DFT results

Task: estimate the r2SCAN meta-GGA result for Ba4Sr2O5N [C2/c] (dopants on mutually distant sites).
Answer: total spin magnetic moment of the cell 2 μB and highest spin magnetic moment among all atomic sites 0.571 μB

Task: estimate the TM result for substitutional O on the C site (O_C) (site 3 of 7) in V2Ta3Nb2C7 [R3m] (O doping level: 14.3%).
Answer: DOS within ~0.4 eV of E_F 0.476 states/eV per atom

Task: estimate the DFT (PBEsol) result for the Au2GaTe3(010) surface [Cc] (19.7 Å slab).
Answer: DOS within ~0.2 eV of E_F 0.443 states/eV per atom

Task: estimate the DFT (PBEsol) result for Y3Fe4Si4 [I-43m].
Answer: DOS within ~0.4 eV of E_F 0.860 states/eV per atom